Sn2CdMgSb4 (I-4) / PET-OMat-S+D3(BJ) (machine-learned potential) / formation energy 0.0 eV/atom
ZrHfO4 (P4/mmm) / r2SCAN / average volume per atom 11 Å3/atom
ZnMgO2 (Pmn2_1) / PBEsol / a-axis length 3.269 angstrom / lattice constant b 5.607 angstrom / unit cell dimension c 5.175 angstrom / density ρ 4.260 g/cc / mean NN distance 1.969 angstrom / minimum nearest-neighbour distance for Zn 1.972 angstrom
Co3PdSi4 (R3), +2% biaxial strain in the (10-10) plane / PBEsol / DOS near E_F (about ±0.2 eV) 0.433 states/eV per atom / E_strain 9.981 meV atom⁻¹ / ⟨σ_∥⟩ (tension positive) 6.851 GPa
IrMo (R-3m) / MACE-MPA-0 (machine-learned potential) / VRH shear modulus G 139.3 GPa / Young's modulus (Voigt–Reuss–Hill average) 362.1 GPa / c11 484.9 GPa / c12 212.3 GPa / c13 189.4 GPa / c33 553.5 GPa
ZrHf3Se5Te3 (Pm), -4.5% (001) biaxial strain / PBE+D3(BJ) / average volume per atom 24 Å3/atom
HfSn3F10 (Pmmm) / PBE0@PBE / calculated band gap 4.1 eV
Zr2PbBaO6 (Pmm2), -1.5% (001) biaxial strain / LDA / E_strain 5.949 meV atom⁻¹ / ⟨σ_∥⟩ (tension positive) -4.307 GPa